Calculated properties

compound  symmetry  functional  result
Rh₃B  Cmcm, no. 63  DFT (r2SCAN)  mean atoms-in-molecules (AIM) charge on Rh -0.08 e; mean atoms-in-molecules (AIM) charge on B 0.23 e
ZnMgS₂  R3m, no. 160  DFT (r2SCAN)  mean atoms-in-molecules (AIM) charge on Mg 1.67 e; mean atoms-in-molecules (AIM) charge on Zn 0.97 e; mean atoms-in-molecules (AIM) charge on S -1.32 e
In₃Cu₂Y  P6/mmm, no. 191  DFT (r2SCAN)  mean atoms-in-molecules (AIM) charge on Y 1.61 e; mean atoms-in-molecules (AIM) charge on Cu -0.45 e; mean atoms-in-molecules (AIM) charge on In -0.24 e
Ga₂BiCaO₆  R3, no. 146  DFT (r2SCAN)  mean atoms-in-molecules (AIM) charge on Ca 1.62 e; mean atoms-in-molecules (AIM) charge on Bi 2.14 e; mean atoms-in-molecules (AIM) charge on Ga 2.00 e; mean atoms-in-molecules (AIM) charge on O -1.29 e
MnRbSbTe₃  P2₁/m, no. 11  r²SCAN+rVV10  mean atoms-in-molecules (AIM) charge on Rb 0.79 e; mean atoms-in-molecules (AIM) charge on Mn 0.89 e; mean atoms-in-molecules (AIM) charge on Sb 0.70 e; mean atoms-in-molecules (AIM) charge on Te -0.79 e
AlMnV₆  Amm2, no. 38  DFT (r2SCAN)  mean atoms-in-molecules (AIM) charge on V 0.19 e; mean atoms-in-molecules (AIM) charge on Mn -0.91 e; mean atoms-in-molecules (AIM) charge on Al -0.24 e
inverse perovskite PbYb₃O  -  DFT (r2SCAN)  mean atoms-in-molecules (AIM) charge on Yb 1.24 e; mean atoms-in-molecules (AIM) charge on Pb -2.21 e; mean atoms-in-molecules (AIM) charge on O -1.52 e
Zn₅PdIr₂Mg₂  P4/mbm, no. 127  DFT (r2SCAN)  mean atoms-in-molecules (AIM) charge on Mg 1.59 e; mean atoms-in-molecules (AIM) charge on Ir -1.76 e; mean atoms-in-molecules (AIM) charge on Pd -0.50 e; mean atoms-in-molecules (AIM) charge on Zn 0.17 e
RhCa₂Ge₂  C2/m, no. 12  DFT (r2SCAN)  mean atoms-in-molecules (AIM) charge on Ca 1.36 e; mean atoms-in-molecules (AIM) charge on Rh -0.96 e; mean atoms-in-molecules (AIM) charge on Ge -0.88 e
RbNa3Ag2Bi2  Pm  r²SCAN+rVV10  mean atoms-in-molecules (AIM) charge on Rb 0.69 e; mean atoms-in-molecules (AIM) charge on Na 0.80 e; mean atoms-in-molecules (AIM) charge on Ag -0.34 e; mean atoms-in-molecules (AIM) charge on Bi -1.21 e
PtCa₃  Pnma, no. 62  DFT (r2SCAN)  mean atoms-in-molecules (AIM) charge on Ca 1.09 e; mean atoms-in-molecules (AIM) charge on Pt -3.27 e
RuMnLaGe₂  I4̄m2, no. 119  DFT (r2SCAN)  mean atoms-in-molecules (AIM) charge on La 1.51 e; mean atoms-in-molecules (AIM) charge on Mn 0.52 e; mean atoms-in-molecules (AIM) charge on Ru -0.66 e; mean atoms-in-molecules (AIM) charge on Ge -0.68 e
Ga₇Ni₄Ca₃  C2/m, no. 12  DFT (r2SCAN)  mean atoms-in-molecules (AIM) charge on Ca 1.34 e; mean atoms-in-molecules (AIM) charge on Ni -0.69 e; mean atoms-in-molecules (AIM) charge on Ga -0.18 e
Au₂CdF₈  P4/mcc, no. 124  DFT (r2SCAN)  mean atoms-in-molecules (AIM) charge on Cd 1.59 e; mean atoms-in-molecules (AIM) charge on Au 1.57 e; mean atoms-in-molecules (AIM) charge on F -0.59 e
CsSrF3  Pm-3m  DFT (r2SCAN)  mean atoms-in-molecules (AIM) charge on Cs 0.91 e; mean atoms-in-molecules (AIM) charge on Sr 1.69 e; mean atoms-in-molecules (AIM) charge on F -0.87 e
InV₂C  P6₃/mmc, no. 194  DFT (r2SCAN)  mean atoms-in-molecules (AIM) charge on V 1.19 e; mean atoms-in-molecules (AIM) charge on In -0.53 e; mean atoms-in-molecules (AIM) charge on C -1.86 e
Ba2BiSb2  P4/mbm  r²SCAN+rVV10  mean atoms-in-molecules (AIM) charge on Ba 1.25 e; mean atoms-in-molecules (AIM) charge on Bi -0.52 e; mean atoms-in-molecules (AIM) charge on Sb -0.99 e
AlCdCsF₆  Imma, no. 74  DFT (r2SCAN)  mean atoms-in-molecules (AIM) charge on Cs 0.94 e; mean atoms-in-molecules (AIM) charge on Cd 1.52 e; mean atoms-in-molecules (AIM) charge on Al 2.64 e; mean atoms-in-molecules (AIM) charge on F -0.85 e
Co₁₃Fe₄La₂  R3m, no. 160  DFT (r2SCAN)  mean atoms-in-molecules (AIM) charge on La 1.43 e; mean atoms-in-molecules (AIM) charge on Fe 0.11 e; mean atoms-in-molecules (AIM) charge on Co -0.25 e
Al₂Zn₂La  I4/mmm, no. 139  DFT (r2SCAN)  mean atoms-in-molecules (AIM) charge on La 1.40 e; mean atoms-in-molecules (AIM) charge on Zn -0.99 e; mean atoms-in-molecules (AIM) charge on Al 0.29 e
Ga₂Zn₂Au₂Ca  R3̄m, no. 166  DFT (r2SCAN)  mean atoms-in-molecules (AIM) charge on Ca 1.43 e; mean atoms-in-molecules (AIM) charge on Au -1.29 e; mean atoms-in-molecules (AIM) charge on Zn 0.40 e; mean atoms-in-molecules (AIM) charge on Ga 0.18 e
K₆O₅AsCl  F4̄3m, no. 216  DFT (r2SCAN)  mean atoms-in-molecules (AIM) charge on K 0.83 e; mean atoms-in-molecules (AIM) charge on As 2.76 e; mean atoms-in-molecules (AIM) charge on O -1.37 e; mean atoms-in-molecules (AIM) charge on Cl -0.89 e
Bi₂Se₃  C2/m, no. 12  r²SCAN+rVV10  mean atoms-in-molecules (AIM) charge on Bi 1.08 e; mean atoms-in-molecules (AIM) charge on Se -0.72 e
Bi₂Sc₃  P4/m, no. 83  r²SCAN+rVV10  mean atoms-in-molecules (AIM) charge on Sc 1.27 e; mean atoms-in-molecules (AIM) charge on Bi -1.91 e